Calculated properties

Compound & Symmetry & Case & Theory & Remark & Result \\
\hline
monoclinic ZrO$_{2}$ & P2$_{1}$/c, #14 & Mo at the Zr position, charge -1, spin 3/2, about C1 symmetry, nucleus: Zr with 7 O at 2.06 to 2.27 Å, 3.18 Å from the atom with the most spin & DD-PBE0 on HSE06 geometries & not checked against measurements & e²qQ/h (⁹¹Zr) -21.9 MHz \\
HfZrO4 & Pc & La on Zr's site next to Y on Zr's site, polar orthorhombic phase, Hf and Zr in alternate (001) planes, charge -1, spin 1/2, about C1 symmetry, nucleus: Zr with 7 O at 2.05 to 2.21 Å, 3.11 Å from the atom with the most spin & HSE06 hybrid DFT & this charge is never the stable one & e²qQ/h (⁹¹Zr) 12.4 MHz; quadrupolar asymmetry parameter η$_{Q}$ 0.88; Voronoi atomic spin population ρ -0.006 electrons; local s-channel spin population (PAW-sphere projection) -0.001 electrons; N$_{d}$↑ − N$_{d}$↓ in the atom's PAW sphere -0.004 electrons \\